Computed values

| Compound | Space group | Case | Theory | Remark | Result |
|---|---|---|---|---|---|
| Sc3TaCo4 | P4/mmm | Fe substituting for Co (8-fold site), 1 in 16 | DFT (PBEsol) | - | spin polarisation in the vicinity of the Fermi level 9.03 % |
| CoCu₂ | P6̄m2 | (112̄0) face, 7.4 Å slab | hybrid DFT (HSE06) | doubtful | spin polarisation in the vicinity of the Fermi level -5.88 % |
| Ta₃Nb₄Mn | P4/mmm | (110) face, 4.5 Å slab | HISS | - | spin polarisation in the vicinity of the Fermi level 9.53 %; largest atomic spin magnetic moment 4.118 μB |
| KMnTe₂ | I4̄m2 | (100) face, 6.4 Å slab | hybrid DFT (HSE06) | doubtful | spin polarisation in the vicinity of the Fermi level 100 % |
| Heusler Co₂FeSi | - | Sb(Si), substitution level 1/8 | hybrid DFT (HSE06) | doubtful | spin polarisation in the vicinity of the Fermi level 99.83 % |
| Sr₂IrGaO₆ | C2/m | V(Sr)⁰, 30-atom supercell | DFT (r2SCAN) | doubtful | spin polarisation in the vicinity of the Fermi level -34.88 % |
| MnCu₃Al₆ | P3m1 | (112̄0) face, 8.2 Å slab | HSE12s | doubtful | spin polarisation in the vicinity of the Fermi level -26.26 % |
| CoSeBr | Pmmn | - | r2SCAN+rVV10 | doubtful | spin polarisation in the vicinity of the Fermi level 38.74 % |
| MnCu₂Al Heusler alloy | Fm3̄m | (110) face, 8.3 Å slab | DFT (PBEsol) | doubtful | spin polarisation in the vicinity of the Fermi level -19.59 % |
| Zr₂MnRh | P4/mmm | (110) face, 9.0 Å slab | DFT (r2SCAN) | - | spin polarisation in the vicinity of the Fermi level -13.35 %; largest atomic spin magnetic moment 3.588 μB |
| V3Co13 | Amm2 | neutral H interstitial, 32-atom cell | DFT (PBEsol) | doubtful: the average over energy may be far from the value at the Fermi level itself, and can even change the other way | spin polarisation in the vicinity of the Fermi level -22.76 % |
| L21 MnCo₂Ge | - | Ga(Mn), substitution level 1/8 | DFT (r2SCAN) | doubtful: the average over energy may be far from the value at the Fermi level itself, and can even change the other way | spin polarisation in the vicinity of the Fermi level 42.36 % |
| WIrO₆ | Fm3̄m | Mo(W), substitution level 1/4 | DFT (PBEsol) | doubtful | spin polarisation in the vicinity of the Fermi level 9.15 %; total spin magnetic moment of the cell 4.745 μB; largest atomic spin magnetic moment 0.439 μB |
| Ag₃Ni₃TeO₈ | C2/m | V(Ag)⁰ (site 2 of 2), 30-atom supercell | r2SCAN+rVV10 | doubtful: the average over energy may be far from the value at the Fermi level itself, and can even change the other way | spin polarisation in the vicinity of the Fermi level 88.75 % |
| tetragonal perovskite SrRuO₃ | I4/mcm | Cr(Ru), substitution level 1/8 | DFT (r2SCAN) | - | spin polarisation in the vicinity of the Fermi level -44.47 % |
| VCoPt14 | P4/mmm | neutral Co-on-Pt antisite (site 3 of 5), 32-atom cell | DFT (r2SCAN) | - | spin polarisation in the vicinity of the Fermi level 2.48 %; largest atomic spin magnetic moment 2.322 μB |